Simulation summary

HfTiV2O8 [C222] by r2SCAN → largest spin moment on one atom 0.848 μB
FeBiLaScO6 [#146], under uniaxial strain of +1.5% in the [0001] direction by PBE (remark: not the ground state) → largest spin moment on one atom 3.932 μB
NaFe11O17 [Cm] by PBE+U → largest spin moment on one atom 4.270 μB
Ba2La2Ni4O11 [Cmmm] by r2SCAN → largest spin moment on one atom 1.100 μB
MnMgGeO4 [#62] by r2SCAN → largest spin moment on one atom 4.570 μB
CrInBaF7 [#15] by PBE+U → largest spin moment on one atom 3.770 μB
Ti2MnP2O10 [#43] by PBE+U → largest spin moment on one atom 4.690 μB
MnSrSbF [#129], -0.75% (001) biaxial strain by PBE → largest spin moment on one atom 4.266 μB